DFT results

La2CuAuAl6 (space group P4mm) by r2SCAN -> Bader volume averaged over La sites 22.8 Å³, Bader volume averaged over Cu sites 25.9 Å³, Bader volume averaged over Au sites 35.1 Å³, Bader volume averaged over Al sites 15.9 Å³
CoFeF4 (space group Pnc2) by r2SCAN+U -> band gap pressure coefficient -12.1 meV/GPa, calculated volumetric deformation potential of the energy gap 1.24 eV, calculated logarithmic volume derivative of the minimum direct bandgap 1.24 eV, relative change in magnetic moment per unit volumetric strain, (dM/M)/(dV/V) 0.05, modulus of hydrostatic compression 102 GPa
TiCoGa (space group P-62m) by r2SCAN -> electric field gradient Vzz at Ti 0.79 ×10²¹ V/m², ηQ(Ti) 0.62, Ti NQCC (absolute value) 4.73 MHz, highest ν_NQR(Ti) 0.973 MHz, electric field gradient Vzz at Ga 6.22 ×10²¹ V/m², ηQ(Ga) 0.23
FeTaO4 (iron orthotantalate) (space group Pna2_1) by r2SCAN+U -> shortest Ta–O distance 1.91 Å, shortest Fe–O distance 1.92 Å
Ba2LaInO5 (space group Cmc2_1) by r2SCAN shifted to the HSE06 gap -> refractive index along the a axis at 589 nm 2.05, n (E ∥ b, λ = 589 nm) 2.04, refractive index for 589 nm light polarised parallel to the c-axis 1.99
Re2SCl12 (space group P2_1/m) by r2SCAN+rVV10 shifted to the HSE06 gap -> n(0) 2.15, ε∞ 4.61, real refractive index (589 nm) 2.29, Δn(λ → ∞) 0.179, optical anisotropy Δn (589 nm) 0.275, threshold energy for direct absorption of 1 per micrometer 2.63 eV
FrFe2Te3 (space group Cmcm) by r2SCAN+rVV10 -> magnitude of the Fe spin magnetic moment with spin-orbit coupling 3.21 μ_B
NiRhSn2 (space group P-3m1) by r2SCAN -> lightness in the CIE L*a*b* color space 78, CIELAB red-green coordinate a* 4, b* (CIELAB color) 4, chroma (C*ab) 6